Calculated properties

When HCl adsorbed on amorphous Si$_3$N$_4$ with 4.3 F and 4.3 NH per nm² (associative (non-dissociative) adsorption at 0.86 nm⁻²) is calculated with RPBE-D3//r²SCAN+rVV10 (remark: not checked against measurements; one small patch, and a learned potential made the glass; the surface is metastable, as it has a lower form), the energy of adsorption, negative when adsorption is favorable is -0.45 eV.
When TiCl4 adsorbed on hydroxylated wurtzite ZnO(0001), with 5.6 bridging OH per nm² (coverage 0.92 per nm², intact) is calculated with rev-vdW-DF2//r²SCAN+rVV10 (remark: not checked against measurements; the slab has an unscreened polarization field; a bond of the surface opens), the energy of adsorption, negative when adsorption is favorable is -3.31 eV.
When N$_2$ adsorbate on non-crystalline InGaZnO$_4$ with an areal density of 6.9 OH groups per nm² (associative (non-dissociative) adsorption at 0.86 nm⁻²) is calculated with r²SCAN+rVV10 (remark: not checked against measurements; one small patch, and a learned potential made the glass; the surface is metastable, as it has a lower form), the energy of adsorption, negative when adsorption is favorable is -0.23 eV.
We ran ωB97M-V//r²SCAN+rVV10 on ZrCl$_4$ on the unhydroxylated, clean rutile TiO$_2$(110) slab (associative (non-dissociative) adsorption at 0.87 nm⁻²) (remark: not checked against measurements; depends on the slab's thickness; at best metastable, as a reacted form is lower in r2SCAN+rVV10) and found that its energy of adsorption, negative when adsorption is favorable is -2.41 eV.
We ran HSE06-D3//r²SCAN+rVV10 on Si$_2$H$_6$ on the Si(100)-(2×1):Cl surface, one Cl on every dimer atom (associative (non-dissociative) adsorption at 0.85 nm⁻²) (remark: not checked against measurements; at best metastable, as a reacted form is lower in r2SCAN+rVV10) and found that its energy of adsorption, negative when adsorption is favorable is -0.30 eV.
We ran optB88-vdW//rev-vdW-DF2 on N$_2$H$_4$ on Mo(110) with 10.7 preadsorbed O atoms per nm² (surface cell area 1.12 nm²) (remark: the same calculation in rev-vdW-DF2 missed its lab check on clean surfaces; the layer has a lower arrangement that the search missed) and found that its E$_{ad}$ (negative = bound) is -1.96 eV and its coverage-induced change in adsorption energy from the clean surface (positive if weaker) is -0.25 eV.
We ran r²SCAN+rVV10 on C$_2$H$_4$ adsorbate on non-crystalline Al$_2$O$_3$ with an areal density of 7.2 OH groups per nm² (associative (non-dissociative) adsorption at 0.90 nm⁻²) (remark: not checked against measurements; one small patch, and a learned potential made the glass; the surface is metastable, as it has a lower form) and found that its energy of adsorption, negative when adsorption is favorable is -0.46 eV.
We ran r²SCAN+rVV10 on clean NiAl(110) with adsorbed MoF$_6$ (associative (non-dissociative) adsorption at 1.08 nm⁻²) (remark: this method missed its lab check; partly dissociated, with a bond stretched by over 18%) and found that its energy of adsorption, negative when adsorption is favorable is -3.23 eV.
We ran rev-vdW-DF2 on IrH(PF$_3$)$_4$ on Ir(111) with 5.0 preadsorbed P atoms per nm² (surface cell area 1.61 nm²) (remark: this method missed its lab check on clean surfaces) and found that its E$_{ad}$ (negative = bound) is -0.57 eV.
When CH3COOH on the clean Cu(111) surface (associative (non-dissociative) adsorption at 1.14 nm⁻²) is calculated with r²SCAN+rVV10 (remark: this method missed its lab check), the energy of adsorption, negative when adsorption is favorable is -0.67 eV.
When (2,4-dimethylpentadienyl)(ethylcyclopentadienyl)ruthenium adsorbed on diamond(100)-(2×1), with one H on each dimer atom (coverage 0.99 per nm², intact) is calculated with HSE06-D3//r²SCAN+rVV10 (remark: not checked against measurements), the energy of adsorption, negative when adsorption is favorable is -0.77 eV.
We ran rev-vdW-DF2//r²SCAN+rVV10 on Ta(NtBu)(NEt2)3 adsorbed on a free monolayer of MoS2, with one top S in 16 missing (associative (non-dissociative) adsorption at 0.72 nm⁻²) (remark: not checked against measurements; the gap nearly closes, so it's sensitive to the cell and method) and found that its energy of adsorption, negative when adsorption is favorable is -1.05 eV.
When MeSH adsorbed on bare Ge(100), with buckled dimers (p(2×2)) (associative (non-dissociative) adsorption at 0.78 nm⁻²) is calculated with HSE06-D3//r²SCAN+rVV10 (remark: the same calculation in r2SCAN+rVV10 missed its lab check), the energy of adsorption, negative when adsorption is favorable is -1.15 eV.
When MoOCl4 adsorbed on Si-terminated tetragonal MoSi2(112) precovered with 7.3 H per nm² (1.24 nm² cell) is calculated with optB88-vdW//rev-vdW-DF2 (remark: the same calculation in rev-vdW-DF2 missed its lab check on clean surfaces; the layer rearranges into a higher form than its reference, and a lower one may exist), the E$_{ad}$ (negative = bound) is -2.34 eV.
We ran RPBE on NH adsorbed on bare TiN(100) (coverage 0.86 per nm², intact) (remark: the same calculation in r2SCAN+rVV10 missed its lab check; a bond of the surface opens) and found that its energy of adsorption, negative when adsorption is favorable is -3.61 eV.
When SiMe3(NHSiMe3) adsorbed on fluorinated monoclinic HfO2(-111), with 18.3 F per nm² (associative (non-dissociative) adsorption at 0.76 nm⁻²) is calculated with ωB97M-V//r²SCAN+rVV10 (remark: not checked against measurements; the surface is metastable, as it has a lower form; a bond of the surface opens), the energy of adsorption, negative when adsorption is favorable is -0.76 eV.
We ran ωB97M-V//r²SCAN+rVV10 on SiHMe3 adsorbed on fluorinated monoclinic ZrO2(-111), with 18.0 F per nm² (coverage 0.75 per nm², intact) (remark: not checked against measurements; the surface is metastable, as it has a lower form; a bond of the surface opens) and found that its energy of adsorption, negative when adsorption is favorable is -0.83 eV.
When 3-hexyne adsorbed on amorphous SiO2 with 4.1 Si-CH3 per nm² (associative (non-dissociative) adsorption at 0.69 nm⁻²) is calculated with ωB97M-V//r²SCAN+rVV10 (remark: not checked against measurements; one small patch, and a learned potential made the glass; at best metastable, as a reacted form is lower in r2SCAN+rVV10), the energy of adsorption, negative when adsorption is favorable is -0.73 eV.
We ran r²SCAN+rVV10 on NH$_2$ adsorbed at the bare (010) face of α-MoO$_3$ (associative (non-dissociative) adsorption at 0.77 nm⁻²) (remark: not checked against measurements) and found that its energy of adsorption, negative when adsorption is favorable is -1.06 eV.
When ZnMe2 adsorbed on bare CoSi2(111), ending in a Si-Co-Si trilayer (associative (non-dissociative) adsorption at 0.91 nm⁻²) is calculated with r²SCAN+rVV10 (remark: not checked against measurements; at best metastable, as a reacted form is lower in r2SCAN+rVV10), the energy of adsorption, negative when adsorption is favorable is -0.44 eV.
When PCl$_3$ on clean Rh(111) (associative (non-dissociative) adsorption at 1.01 nm⁻²) is calculated with r²SCAN+rVV10 (remark: this method missed its lab check; at best metastable, as a reacted form is lower in r2SCAN+rVV10), the energy of adsorption, negative when adsorption is favorable is -2.37 eV.
We ran RPBE//rev-vdW-DF2 on SiH$_3$F(ads) on Ti$_5$Si$_3$(0001) with Si/Ti termination (remark: the same calculation in rev-vdW-DF2 missed its lab check; the program warned about an electronic state) and found that its E$_{ad}$ (negative = bound) is -1.80 eV and its formation energy taking HF(g), SiH$_4$(g) and H$_2$(g) as reference states is -2.78 eV.
When AlCl3 on hydroxyl-covered rutile SnO2 (110) with μ1-OH and bridging OH densities of 4.7 and 4.7 nm⁻², respectively (not dissociated, surface concentration 0.78E14 cm-2) is calculated with HSE06-D3//r²SCAN+rVV10 (remark: not checked against measurements; depends on the slab's thickness; counts from the monomer, though the vapour can be largely dimers; a bond of the surface opens), the energy of adsorption, negative when adsorption is favorable is -2.45 eV.
When C$_2$H$_4$ on MnP-type RhSi(011), Si-terminated, in the b < a < c axis setting is calculated with rev-vdW-DF2 (remark: this method missed its lab check), the E$_{ad}$ (negative = bound) is -1.03 eV and the formation energy with CH$_4$(g) and H$_2$(g) as reference states is 1.32 eV.
When TiCl4 adsorbed on bare bixbyite In2O3(111) (coverage 0.56 per nm², intact) is calculated with HSE06-D3//r²SCAN+rVV10 (remark: not checked against measurements; partly dissociated, with a bond stretched by over 18%; at best metastable, as a reacted form is lower in r2SCAN+rVV10; a bond of the surface opens), the energy of adsorption, negative when adsorption is favorable is -2.76 eV.
When HfCl$_4$ on clean Ti(0001) (associative (non-dissociative) adsorption at 0.84 nm⁻²) is calculated with vdW-DF2 (remark: the same calculation in r2SCAN+rVV10 missed its lab check; may include a change of the slab's magnetic state; at best metastable, as a reacted form is lower in r2SCAN+rVV10), the energy of adsorption, negative when adsorption is favorable is -3.35 eV.
When HNEt2 adsorbed on bare W(110) (associative (non-dissociative) adsorption at 0.88 nm⁻²) is calculated with r²SCAN+rVV10 (remark: this method missed its lab check), the energy of adsorption, negative when adsorption is favorable is -1.60 eV.
We ran optB88-vdW//rev-vdW-DF2 on CH$_3$NH$_2$ adspecies on the Si-terminated (011) surface of PtSi (cell axes b < a < c) (remark: the same calculation in rev-vdW-DF2 missed its lab check) and found that its E$_{ad}$ (negative = bound) is -1.50 eV and its formation energy taking CH$_4$(g), NH$_3$(g) and H$_2$(g) as reference states is -0.47 eV.
We ran r²SCAN+rVV10//rev-vdW-DF2 on Ru(chd)(CO)3 adsorbed on Ru(0001) precovered with 5.0 O per nm² (1.59 nm² cell, chd: 1,3-cyclohexadiene) (remark: the same calculation in rev-vdW-DF2 missed its lab check on clean surfaces) and found that its E$_{ad}$ (negative = bound) is -3.63 eV and its coverage-induced change in adsorption energy from the clean surface (positive if weaker) is 0.76 eV.
We ran RPBE//rev-vdW-DF2 on RhH(PF$_3$)$_4$(ads) on RhAl(110) with Al/Rh termination (remark: the same calculation in rev-vdW-DF2 missed its lab check) and found that its E$_{ad}$ (negative = bound) is 0.34 eV and its formation energy referenced to solid Rh and gas-phase HF, PH$_3$ and H$_2$ is -5.26 eV.
We ran rev-vdW-DF2 on HBr on (131)-oriented C54 TiSi$_2$ with a mixed Si/Ti terminating layer (crystal axes chosen so that a < b < c) (remark: this method missed its lab check; some starts fell apart, so it may be short-lived) and found that its E$_{ad}$ (negative = bound) is -0.23 eV.
We ran rev-vdW-DF2 on Al(N(CH$_3$)$_2$)Cl$_2$ adsorbed at the (110) face of Al$_3$Ti with Al termination (remark: this method missed its lab check) and found that its E$_{ad}$ (negative = bound) is -2.48 eV and its formation energy with Al(s), CH$_4$(g), NH$_3$(g), HCl(g) and H$_2$(g) as reference species is -3.02 eV.